First-principles data

PBEsol gives TiMo₃CN₃ [P3m1, #156] (+2.25% shear strain between [1-100] and [0001]) a density of states within about 0.2 eV of the Fermi level of 0.310 states/eV per atom, an energy relative to the unstrained cell of 3.877 meV/atom and a shear stress of 5.574 GPa.

PET-OMat-S (machine-learned potential) predicts that SnSi₇C₈ [Cm, #8] (-1.5% uniaxial strain along [001]) has a volume of 11 Å³ per atom.

PBEsol predicts that Mg₃Zn₅O₈ [P3m1, #156] (+2% biaxial strain in the (11-20) plane) has a volume of 12 Å³ per atom.

PET-MAD-S 1.6 (machine-learned potential) gives Cu₄CdZnSn₂S₈ [P4̄2m, #111] (-0.5% biaxial strain in the (001) plane) a volume of 20 Å³ per atom.